DFT results

CH3-terminated a-SiO₂ (a proxy for SiOCH, with Si-CH₃ and OH coverages of 2.8 and 1.4 nm⁻², respectively) holding the species formed in O-H* + MoO₂Br₂ → O-MoO₂Br* + HBr, reaction MoO2Br* + H2 → MoHO2* + HBr, simulation cell cross-section 1.45 nm²; optB88-vdW//r²SCAN+rVV10 (remark: not checked against measurements; one patch of a glass that a learned potential made; the slab may have a lower form); barrier height measured from the adsorbed state: 1.56 eV; ΔETS (vs. separated reactants): 1.48 eV; E(adsorbed products) − E(separated reactants): 1.16 eV; E(separated products) − E(separated reactants): 1.57 eV; reaction energy for desorption of the gaseous product: 0.42 eV
Si(111) with one H on each top Si atom, etch step (*Si)2Si(OH)2 + H2O(g) + NH3(g) → (*Si)Si(OH)3 + *SiH + NH3(g) (H2O breaking the Si-Si back bond, with NH3 as the proton's relay; once the site has reacted with 1 H2O), 1.15 nm^2 surface supercell; HSE06-D3(BJ)//r²SCAN+rVV10 (remark: r2SCAN+rVV10 missed its lab check on barriers; a higher saddle may lie on the way); barrier height measured from the adsorbed state: 1.24 eV; apparent activation barrier relative to the separated reactants: 0.26 eV; backward barrier from the adsorbed product state: 1.47 eV